Relaxed structures from a DFT study of SiHCl3 adsorbed on Si-terminated tetragonal MoSi2(112) precovered with 19.4 Mo per nm²

They can include metastable forms and reference structures, such as a clean host or a free molecule. Learned potentials proposed many of the starting structures, and made any amorphous part.

A slab (Cl3HMo48Si61), relaxed in rev-vdW-DF2 with the first 48 atoms held:
113
Lattice="12.8556 0 0 -3.222 9.6417 0 0 0 30" pbc="T T F"
Si 3.178 3.18 6
Si 9.606 3.18 6
Si -0.039 6.394 6
Si 6.389 6.394 6
Si 3.172 9.608 6
Si 9.6 9.608 6
Si 5.609 2.397 6.673
Si 12.036 2.397 6.673
Si 2.392 5.611 6.673
Si 8.82 5.611 6.673
Si -0.825 8.825 6.673
Si 5.603 8.825 6.673
Mo 1.581 1.583 7.321
Mo 8.009 1.583 7.321
Mo 4.793 4.797 7.321
Mo 11.22 4.797 7.321
Mo 1.576 8.011 7.321
Mo 8.004 8.011 7.321
Si 3.982 0.769 7.968
Si 10.41 0.769 7.968
Si 0.765 3.983 7.968
Si 7.193 3.983 7.968
Si 3.977 7.197 7.968
Si 10.404 7.197 7.968
Si 3.196 3.199 8.641
Si 9.624 3.199 8.641
Si -0.02 6.413 8.641
Si 6.407 6.413 8.641
Si 3.191 9.627 8.641
Si 9.619 9.627 8.641
Mo 5.597 2.385 9.289
Mo 12.024 2.385 9.289
Mo 2.38 5.599 9.289
Mo 8.808 5.599 9.289
Mo -0.836 8.813 9.289
Mo 5.591 8.813 9.289
Si 1.57 1.571 9.937
Si 7.997 1.571 9.937
Si 4.781 4.785 9.937
Si 11.209 4.785 9.937
Si 1.564 7.999 9.937
Si 7.992 7.999 9.937
Si 4 0.787 10.609
Si 10.428 0.787 10.609
Si 0.784 4.001 10.609
Si 7.212 4.001 10.609
Si 3.995 7.215 10.609
Si 10.423 7.215 10.609
Mo 3.185 3.184 11.273
Mo 9.611 3.188 11.27
Mo -0.026 6.405 11.293
Mo 6.391 6.401 11.26
Mo 3.184 9.602 11.274
Mo 9.606 9.626 11.274
Si 5.598 2.37 11.894
Si 12.017 2.393 11.932
Si 2.371 5.588 11.938
Si 8.801 5.606 11.91
Si -0.84 8.812 11.937
Si 5.587 8.801 11.908
Si 8.01 8.024 12.527
Si 1.582 1.609 12.592
Si 8.026 1.568 12.571
Si 4.804 4.778 12.569
Si 11.217 4.817 12.564
Si 1.594 8.025 12.58
Mo 4.01 0.789 13.212
Mo 10.427 0.805 13.222
Mo 0.778 4.022 13.243
Mo 7.226 3.994 13.172
Mo 4.004 7.184 13.233
Mo 10.411 7.243 13.23
Si -0.003 0.007 13.932
Si 3.192 3.2 13.949
Si 6.383 6.386 13.939
Si 3.202 9.57 13.938
Si 9.561 3.181 13.953
Si -0.028 6.435 14
Si 5.793 2.36 14.484
Si 5.605 8.793 14.544
Si 8.777 5.7 14.579
Si 11.979 2.498 14.676
Si 2.481 5.618 14.698
Si -0.822 8.863 14.677
Mo 11.122 4.917 15.118
Mo 8.011 8.11 15.086
Mo 8.052 1.448 15.229
Mo 1.511 1.696 15.21
Mo 4.978 4.661 15.169
Mo 1.611 8.072 15.2
Mo 3.959 1.36 15.944
Mo 10.507 0.762 16.04
Mo 7.56 3.922 16.002
Mo 0.769 4.186 16.079
Mo 4.315 7.009 16.079
Mo 10.299 7.278 16.169
Mo 7.188 6.282 16.624
Mo 0.199 0.048 16.693
Mo 10.123 3.134 16.653
Mo 3.102 9.532 16.724
Mo 3.087 4.04 16.766
Mo -0.222 6.56 16.82
Mo 5.892 2.366 17.108
Mo 5.527 8.828 17.084
Mo -0.298 9.005 17.184
Mo -0.365 2.287 17.343
Mo 2.153 6.455 17.3
Mo 9.468 5.407 17.481
Cl 2.335 3.351 19.34
Cl 3.263 0.023 19.684
Cl 5.61 2.622 19.672
Si 3.672 2.011 20.194
H 3.626 2.099 21.673

A slab (Cl3HMo48Si61), relaxed in rev-vdW-DF2 with the first 48 atoms held:
113
Lattice="12.8556 0 0 -3.222 9.6417 0 0 0 30" pbc="T T F"
Si 3.178 3.18 6
Si 9.606 3.18 6
Si -0.039 6.394 6
Si 6.389 6.394 6
Si 3.172 9.608 6
Si 9.6 9.608 6
Si 5.609 2.397 6.673
Si 12.036 2.397 6.673
Si 2.392 5.611 6.673
Si 8.82 5.611 6.673
Si -0.825 8.825 6.673
Si 5.603 8.825 6.673
Mo 1.581 1.583 7.321
Mo 8.009 1.583 7.321
Mo 4.793 4.797 7.321
Mo 11.22 4.797 7.321
Mo 1.576 8.011 7.321
Mo 8.004 8.011 7.321
Si 3.982 0.769 7.968
Si 10.41 0.769 7.968
Si 0.765 3.983 7.968
Si 7.193 3.983 7.968
Si 3.977 7.197 7.968
Si 10.404 7.197 7.968
Si 3.196 3.199 8.641
Si 9.624 3.199 8.641
Si -0.02 6.413 8.641
Si 6.407 6.413 8.641
Si 3.191 9.627 8.641
Si 9.619 9.627 8.641
Mo 5.597 2.385 9.289
Mo 12.024 2.385 9.289
Mo 2.38 5.599 9.289
Mo 8.808 5.599 9.289
Mo -0.836 8.813 9.289
Mo 5.591 8.813 9.289
Si 1.57 1.571 9.937
Si 7.997 1.571 9.937
Si 4.781 4.785 9.937
Si 11.209 4.785 9.937
Si 1.564 7.999 9.937
Si 7.992 7.999 9.937
Si 4 0.787 10.609
Si 10.428 0.787 10.609
Si 0.784 4.001 10.609
Si 7.212 4.001 10.609
Si 3.995 7.215 10.609
Si 10.423 7.215 10.609
Mo 3.186 3.182 11.272
Mo 9.612 3.19 11.274
Mo -0.023 6.408 11.297
Mo 6.391 6.4 11.259
Mo 3.183 9.603 11.277
Mo 9.606 9.629 11.269
Si 5.604 2.371 11.889
Si 12.015 2.39 11.932
Si 2.374 5.587 11.937
Si 8.802 5.605 11.913
Si -0.842 8.819 11.931
Si 5.588 8.801 11.908
Si 8.014 8.021 12.52
Si 1.573 1.606 12.591
Si 8.028 1.56 12.589
Si 4.804 4.775 12.562
Si 11.215 4.824 12.564
Si 1.596 8.028 12.584
Mo 4.009 0.789 13.209
Mo 10.43 0.796 13.223
Mo 0.781 4.025 13.241
Mo 7.227 3.989 13.175
Mo 3.999 7.182 13.234
Mo 10.41 7.254 13.22
Si 12.837 0.016 13.941
Si 3.188 3.191 13.943
Si 6.393 6.385 13.925
Si 3.211 9.573 13.945
Si 9.571 3.188 13.956
Si -0.016 6.444 13.984
Si 5.801 2.354 14.477
Si 5.606 8.779 14.544
Si 8.81 5.686 14.587
Si -0.816 8.872 14.635
Si 11.974 2.506 14.672
Si 2.452 5.605 14.692
Mo 4.987 4.671 15.148
Mo 11.169 4.933 15.098
Mo 8.016 8.081 15.071
Mo 8.052 1.438 15.228
Mo 1.48 1.683 15.224
Mo 1.631 8.089 15.233
Mo 3.95 1.331 15.922
Mo 10.576 0.718 16.042
Mo 7.567 3.923 15.999
Mo 0.766 4.114 16.099
Mo 4.258 6.979 16.075
Mo 10.287 7.29 16.178
Mo 7.177 6.283 16.612
Mo 0.175 0.041 16.723
Mo 10.143 3.129 16.725
Mo 3.129 3.966 16.71
Mo -0.181 6.509 16.79
Mo 3.091 9.527 16.767
H 9.085 1.441 17.023
Mo 5.817 2.404 17.035
Mo 5.519 8.772 17.067
Mo -0.374 8.959 17.084
Mo 2.152 6.331 17.336
Mo -0.377 2.298 17.475
Mo 9.451 5.444 17.55
Si 10.149 3.079 19.121
Cl -0.609 2.693 19.922
Cl 9.908 5.173 19.972
Cl 9.065 1.972 20.506

A slab (Cl3HMo48Si61), relaxed in rev-vdW-DF2 with the first 48 atoms held:
113
Lattice="12.8556 0 0 -3.222 9.6417 0 0 0 30" pbc="T T F"
Si 3.178 3.18 6
Si 9.606 3.18 6
Si -0.039 6.394 6
Si 6.389 6.394 6
Si 3.172 9.608 6
Si 9.6 9.608 6
Si 5.609 2.397 6.673
Si 12.036 2.397 6.673
Si 2.392 5.611 6.673
Si 8.82 5.611 6.673
Si -0.825 8.825 6.673
Si 5.603 8.825 6.673
Mo 1.581 1.583 7.321
Mo 8.009 1.583 7.321
Mo 4.793 4.797 7.321
Mo 11.22 4.797 7.321
Mo 1.576 8.011 7.321
Mo 8.004 8.011 7.321
Si 3.982 0.769 7.968
Si 10.41 0.769 7.968
Si 0.765 3.983 7.968
Si 7.193 3.983 7.968
Si 3.977 7.197 7.968
Si 10.404 7.197 7.968
Si 3.196 3.199 8.641
Si 9.624 3.199 8.641
Si -0.02 6.413 8.641
Si 6.407 6.413 8.641
Si 3.191 9.627 8.641
Si 9.619 9.627 8.641
Mo 5.597 2.385 9.289
Mo 12.024 2.385 9.289
Mo 2.38 5.599 9.289
Mo 8.808 5.599 9.289
Mo -0.836 8.813 9.289
Mo 5.591 8.813 9.289
Si 1.57 1.571 9.937
Si 7.997 1.571 9.937
Si 4.781 4.785 9.937
Si 11.209 4.785 9.937
Si 1.564 7.999 9.937
Si 7.992 7.999 9.937
Si 4 0.787 10.609
Si 10.428 0.787 10.609
Si 0.784 4.001 10.609
Si 7.212 4.001 10.609
Si 3.995 7.215 10.609
Si 10.423 7.215 10.609
Mo 3.188 3.179 11.274
Mo 9.611 3.188 11.266
Mo -0.022 6.408 11.299
Mo 6.392 6.404 11.256
Mo 3.183 9.607 11.274
Mo 9.607 9.626 11.274
Si 5.599 2.371 11.899
Si 12.014 2.39 11.935
Si 2.376 5.579 11.948
Si 8.801 5.607 11.909
Si -0.841 8.815 11.941
Si 5.584 8.802 11.91
Si 8.01 8.028 12.518
Si 1.581 1.606 12.597
Si 8.025 1.574 12.574
Si 4.805 4.775 12.557
Si 11.213 4.811 12.555
Si 1.606 8.025 12.592
Mo 4.013 0.78 13.23
Mo 10.422 0.802 13.226
Mo 0.777 4.006 13.234
Mo 7.23 3.993 13.171
Mo 3.993 7.183 13.234
Mo 10.402 7.243 13.216
Si 0.004 0.002 13.938
Si 0.002 6.422 13.95
Si 6.391 6.401 13.919
Si 3.222 9.598 13.927
Si 3.199 3.193 13.958
Si 9.567 3.178 13.954
Si 5.766 2.364 14.504
Si 5.589 8.787 14.549
Si 8.786 5.701 14.578
Si 11.994 2.49 14.69
Si 2.436 5.638 14.708
Si -0.764 8.847 14.726
Mo 5.003 4.699 15.133
Mo 11.144 4.935 15.091
Mo 7.982 8.118 15.073
Mo 8.053 1.447 15.245
Mo 1.514 1.691 15.227
Mo 1.688 8.132 15.23
Mo 3.921 1.244 15.993
Mo 7.574 3.936 15.989
Mo 10.487 0.781 16.06
Mo 0.715 4.234 16.094
Mo 4.278 6.961 16.095
Mo 10.31 7.332 16.081
Mo 10.168 3.187 16.637
Mo 7.218 6.272 16.633
Mo 0.092 0.077 16.691
Mo 3.125 4.012 16.679
Mo -0.145 6.697 16.734
Mo 3.124 9.552 16.772
Mo 5.808 2.442 17.032
Mo 5.511 8.842 17.086
Mo -0.315 2.34 17.384
Mo -0.654 9.15 17.368
Mo 9.539 5.49 17.5
Mo 2.288 6.3 17.508
Si -0.711 6.68 19.089
Cl 2.644 6.689 19.737
Cl 10.021 6.082 19.822
Cl -0.773 8.902 19.805
H -0.128 6.178 20.367

A slab (Cl3HMo48Si61), relaxed in rev-vdW-DF2 with the first 48 atoms held:
113
Lattice="12.8556 0 0 -3.222 9.6417 0 0 0 30" pbc="T T F"
Si 3.178 3.18 6
Si 9.606 3.18 6
Si -0.039 6.394 6
Si 6.389 6.394 6
Si 3.172 9.608 6
Si 9.6 9.608 6
Si 5.609 2.397 6.673
Si 12.036 2.397 6.673
Si 2.392 5.611 6.673
Si 8.82 5.611 6.673
Si -0.825 8.825 6.673
Si 5.603 8.825 6.673
Mo 1.581 1.583 7.321
Mo 8.009 1.583 7.321
Mo 4.793 4.797 7.321
Mo 11.22 4.797 7.321
Mo 1.576 8.011 7.321
Mo 8.004 8.011 7.321
Si 3.982 0.769 7.968
Si 10.41 0.769 7.968
Si 0.765 3.983 7.968
Si 7.193 3.983 7.968
Si 3.977 7.197 7.968
Si 10.404 7.197 7.968
Si 3.196 3.199 8.641
Si 9.624 3.199 8.641
Si -0.02 6.413 8.641
Si 6.407 6.413 8.641
Si 3.191 9.627 8.641
Si 9.619 9.627 8.641
Mo 5.597 2.385 9.289
Mo 12.024 2.385 9.289
Mo 2.38 5.599 9.289
Mo 8.808 5.599 9.289
Mo -0.836 8.813 9.289
Mo 5.591 8.813 9.289
Si 1.57 1.571 9.937
Si 7.997 1.571 9.937
Si 4.781 4.785 9.937
Si 11.209 4.785 9.937
Si 1.564 7.999 9.937
Si 7.992 7.999 9.937
Si 4 0.787 10.609
Si 10.428 0.787 10.609
Si 0.784 4.001 10.609
Si 7.212 4.001 10.609
Si 3.995 7.215 10.609
Si 10.423 7.215 10.609
Mo 3.188 3.184 11.272
Mo 9.61 3.19 11.268
Mo -0.025 6.407 11.298
Mo 6.392 6.401 11.255
Mo 3.182 9.604 11.275
Mo 9.61 9.624 11.279
Si 5.596 2.369 11.896
Si 12.015 2.39 11.933
Si 2.374 5.589 11.935
Si 8.805 5.604 11.908
Si -0.842 8.809 11.944
Si 5.587 8.804 11.909
Si 8.004 8.025 12.532
Si 1.585 1.61 12.591
Si 8.023 1.565 12.572
Si 4.806 4.78 12.558
Si 11.22 4.809 12.563
Si 1.595 8.027 12.582
Mo 4.007 0.785 13.22
Mo 10.417 0.805 13.215
Mo 0.781 4.017 13.224
Mo 7.232 3.986 13.172
Mo 3.998 7.19 13.232
Mo 10.415 7.228 13.234
Si 12.85 0.011 13.927
Si 6.391 6.401 13.915
Si 3.205 9.583 13.942
Si 3.193 3.197 13.951
Si 9.577 3.155 13.954
Si -0.025 6.437 13.998
Si 5.776 2.357 14.491
Si 8.794 5.691 14.57
Si 5.614 8.793 14.561
Si 11.996 2.489 14.672
Si 2.483 5.628 14.676
Si -0.81 8.876 14.73
Mo 4.99 4.693 15.142
Mo 11.142 4.892 15.121
Mo 8.013 8.095 15.056
Mo 8.045 1.449 15.23
Mo 1.523 1.718 15.202
Mo 1.637 8.087 15.212
Mo 3.944 1.297 15.966
Mo 7.538 3.93 15.975
Mo 10.529 0.793 16.055
Mo 0.777 4.202 16.068
Mo 4.276 7.006 16.082
Mo 10.333 7.278 16.136
Mo 7.177 6.282 16.596
Mo 0.174 0.03 16.74
Mo 10.104 3.154 16.655
Mo 3.133 4.017 16.705
Mo -0.182 6.62 16.762
Mo 3.092 9.515 16.782
Mo 5.837 2.422 17.044
Mo 5.472 8.876 17.103
Mo 2.191 6.407 17.334
Mo -0.36 9.073 17.302
Mo -0.352 2.444 17.421
Mo 9.451 5.427 17.457
H 8.085 9.504 17.521
Si 0.608 0.086 19.091
Cl 2.724 0.024 19.749
Cl 0.222 2.265 19.802
Cl 9.334 8.689 20.65

A slab (Cl3HMo48Si61), relaxed in rev-vdW-DF2 with the first 48 atoms held:
113
Lattice="12.8556 0 0 -3.222 9.6417 0 0 0 30" pbc="T T F"
Si 3.178 3.18 6
Si 9.606 3.18 6
Si -0.039 6.394 6
Si 6.389 6.394 6
Si 3.172 9.608 6
Si 9.6 9.608 6
Si 5.609 2.397 6.673
Si 12.036 2.397 6.673
Si 2.392 5.611 6.673
Si 8.82 5.611 6.673
Si -0.825 8.825 6.673
Si 5.603 8.825 6.673
Mo 1.581 1.583 7.321
Mo 8.009 1.583 7.321
Mo 4.793 4.797 7.321
Mo 11.22 4.797 7.321
Mo 1.576 8.011 7.321
Mo 8.004 8.011 7.321
Si 3.982 0.769 7.968
Si 10.41 0.769 7.968
Si 0.765 3.983 7.968
Si 7.193 3.983 7.968
Si 3.977 7.197 7.968
Si 10.404 7.197 7.968
Si 3.196 3.199 8.641
Si 9.624 3.199 8.641
Si -0.02 6.413 8.641
Si 6.407 6.413 8.641
Si 3.191 9.627 8.641
Si 9.619 9.627 8.641
Mo 5.597 2.385 9.289
Mo 12.024 2.385 9.289
Mo 2.38 5.599 9.289
Mo 8.808 5.599 9.289
Mo -0.836 8.813 9.289
Mo 5.591 8.813 9.289
Si 1.57 1.571 9.937
Si 7.997 1.571 9.937
Si 4.781 4.785 9.937
Si 11.209 4.785 9.937
Si 1.564 7.999 9.937
Si 7.992 7.999 9.937
Si 4 0.787 10.609
Si 10.428 0.787 10.609
Si 0.784 4.001 10.609
Si 7.212 4.001 10.609
Si 3.995 7.215 10.609
Si 10.423 7.215 10.609
Mo 3.186 3.184 11.274
Mo 9.611 3.188 11.27
Mo -0.026 6.406 11.292
Mo 6.391 6.404 11.257
Mo 3.183 9.603 11.277
Mo 9.609 9.624 11.273
Si 5.604 2.373 11.886
Si 12.012 2.389 11.937
Si 2.369 5.585 11.942
Si 8.803 5.607 11.903
Si -0.832 8.812 11.931
Si 5.581 8.799 11.918
Si 8.014 8.029 12.521
Si 1.579 1.607 12.59
Si 8.024 1.566 12.577
Si 4.806 4.779 12.561
Si 11.219 4.812 12.56
Si 1.592 8.023 12.595
Mo 4.017 0.792 13.212
Mo 10.425 0.802 13.234
Mo 0.771 4.015 13.235
Mo 7.228 3.998 13.161
Mo 3.993 7.183 13.237
Mo 10.415 7.241 13.231
Si 0.001 0.008 13.927
Si 3.183 3.196 13.94
Si 6.385 6.405 13.929
Si 9.565 3.178 13.952
Si -0.015 6.421 14.014
Si 3.203 9.56 13.951
Si 5.802 2.374 14.473
Si 8.778 5.723 14.543
Si 5.597 8.773 14.578
Si -0.79 8.867 14.619
Si 11.97 2.462 14.688
Si 2.446 5.608 14.686
Mo 11.131 4.92 15.119
Mo 8.014 8.126 15.075
Mo 8.052 1.437 15.238
Mo 1.498 1.663 15.221
Mo 4.993 4.699 15.151
Mo 1.626 8.041 15.24
Mo 3.948 1.392 15.935
Mo 7.62 3.951 15.97
Mo 10.458 0.743 16.097
Mo 0.749 4.16 16.092
Mo 4.265 6.974 16.108
Mo 10.316 7.262 16.166
Mo 10.17 3.146 16.645
Mo 7.264 6.277 16.636
Mo 0.127 0.014 16.725
Mo 3.12 4.011 16.709
Mo 3.068 9.58 16.736
Mo -0.144 6.506 16.861
Mo 5.86 2.452 17.015
Mo -0.417 8.964 17.057
Mo 5.395 8.862 17.171
Mo -0.336 2.242 17.359
Mo 9.526 5.443 17.53
Mo 2.248 6.277 17.458
H 5.591 5.514 18.829
Cl 5.781 8.365 19.662
Si 5.051 6.403 19.892
Cl 2.926 6.501 19.896
Cl 5.558 5.85 21.805
